{"formula": "trigonal Zn3S2Se", "sg": "P3m1, #156", "case": "+4.5% (0001) biaxial strain", "xc": "DFT (PBE)", "mh* (harmonic average over directions) [m_0]": 0.539, "energy difference ΔE with respect to the unstrained lattice [meV/atom]": 32.61, "average in-plane stress (σxx + σyy)/2 (tensile > 0) [GPa]": 5.157}
{"formula": "trigonal ScGe2SbSe5", "sg": "P3m1, #156", "xc": "DFT-LDA", "mh* (harmonic average over directions) [m_0]": 0.722}
{"formula": "trigonal ScBN2", "sg": "P3m1, #156", "case": "using the AlBN2 cell parameters", "xc": "r2SCAN meta-GGA", "mh* (harmonic average over directions) [m_0]": 0.653}
{"formula": "monoclinic SiO2 (silicon dioxide)", "sg": "Cc, #9", "case": "uniaxial [010] strain of -2.4%", "xc": "r2SCAN meta-GGA", "mh* (harmonic average over directions) [m_0]": 2.427, "energy difference ΔE with respect to the unstrained lattice [meV/atom]": 1.889, "applied uniaxial stress (σ > 0 for tension) [GPa]": -1.294}
{"formula": "Zr2As3NS12", "sg": "Pm", "xc": "r2SCAN meta-GGA", "remark": "doubtful", "mh* (harmonic average over directions) [m_0]": 0.976}
{"formula": "monoclinic Sc2AlN3", "sg": "C2/m, #12", "xc": "DFT (PBE)", "mh* (harmonic average over directions) [m_0]": 0.419}
{"formula": "TlPbI3", "sg": "Pm-3m", "xc": "PBE+D3", "mh* (harmonic average over directions) [m_0]": 0.106}
{"formula": "Ruddlesden-Popper Sr2ZrO4", "case": "+2.4% biaxial (001) strain at constant perpendicular cell length", "xc": "r2SCAN meta-GGA", "mh* (harmonic average over directions) [m_0]": 1.560, "energy difference ΔE with respect to the unstrained lattice [meV/atom]": 15.32, "average in-plane stress (σxx + σyy)/2 (tensile > 0) [GPa]": 6.466}
{"formula": "trigonal Ga3AlIn2N6", "sg": "P31m, #157", "case": "+3% strain along [1-100], no Poisson relaxation", "xc": "DFT (PBEsol)", "mh* (harmonic average over directions) [m_0]": 0.344, "energy difference ΔE with respect to the unstrained lattice [meV/atom]": 9.708, "applied uniaxial stress (σ > 0 for tension) [GPa]": 8.127}
{"formula": "tetragonal Pb2SnTi3O9", "sg": "P4/mmm, #123", "xc": "DFT-LDA", "mh* (harmonic average over directions) [m_0]": 0.384}
{"formula": "monoclinic Ga2AlPAs2", "sg": "Cm, #8", "case": "+1% (001) biaxial strain", "xc": "DFT (PBE)", "mh* (harmonic average over directions) [m_0]": 0.176}
{"formula": "orthorhombic RbNa5S6", "sg": "Amm2, #38", "case": "+3% biaxial (010) strain at constant perpendicular cell length", "xc": "DFT (PBEsol)", "mh* (harmonic average over directions) [m_0]": 1.232}
{"formula": "orthorhombic silicon diselenide", "case": "+1.5% (001) biaxial strain", "xc": "rev-vdW-DF2", "mh* (harmonic average over directions) [m_0]": 1.314}
{"formula": "CuGa2Al3O8", "sg": "P1", "xc": "BLYP", "mh* (harmonic average over directions) [m_0]": 6.088}
{"formula": "Cu6NBr3", "sg": "Fm-3m", "xc": "PBE+D4", "mh* (harmonic average over directions) [m_0]": 0.665}
{"formula": "monoclinic ordered Hf0.5Zr0.5Cl4", "sg": "P2, #3", "case": "-1.5% (001) biaxial strain", "xc": "PBE+D3(BJ)", "remark": "doubtful", "mh* (harmonic average over directions) [m_0]": 1.944}